First-principles data

Within r²SCAN+rVV10, a 3-atom Mn cluster on Mo(110) (lowest form found, unreacted with the surface) (remark: this method missed its lab check; its magnetic state differs between methods) is found to have an Eb = [n E_adatom/slab − E_cluster/slab − (n − 1) E_slab]/n of 0.17 eV, a reaction energy for cluster(N) → cluster(N−1) + isolated adatom, all adsorbed of 0.33 eV and a binding energy per atom relative to free atoms (positive = bound) of 3.49 eV.
Within r²SCAN+rVV10, the Ag_6 cluster supported on bare rutile TiO₂(110) (lowest-lying isomer found, unreacted with the support) (remark: this method missed its lab check; depends on the slab's thickness) is found to have an Eb = [n E_adatom/slab − E_cluster/slab − (n − 1) E_slab]/n of 1.05 eV, a reaction energy for cluster(N) → cluster(N−1) + isolated adatom, all adsorbed of 0.92 eV, an energy per atom above the bulk-metal reference of 1.05 eV, a binding energy per atom relative to free atoms (positive = bound) of 2.12 eV, a ΔE of fission into supported clusters of size 4 and 2 of 1.15 eV and a ΔE of fission into supported clusters of size 3 and 3 of 0.84 eV.